Simulation summary

At the HSE06 on r²SCAN geometries level, an O atom (neighbours Zn at 1.96 Å (which has 5 O), Zn at 1.99 Å (3 O), Zn at 2.00 Å (3 O), Zn at 2.00 Å (4 O); 2.54 Å from the defect) at an O vacancy holding one H (charge -1; as H on metal; the missing O was bonded to 2 Ga and 1 Zn; nearest metals Ga at 1.5 Å, Ga at 1.7 Å, Zn at 2.1 Å, Zn at 3.2 Å and Zn at 3.4 Å) in In-Ga-Zn oxide (amorphous, 1:1:2 metal atomic ratio) (remark: such values missed their lab check; a learned potential made the glass; metals trap two of the electrons, and in HSE06 such forms are almost never as stable as charge +1) shows a quadrupole coupling C_Q of ¹⁷O of -1.21 MHz and a field-gradient asymmetry η of 0.45.
At the rev-vdW-DF2 level, the reaction CCCHCO* → CCHCC* + O* on Ir(100) (remark: this method missed its lab check) shows an activation barrier from the adsorbed reactant of 1.19 eV.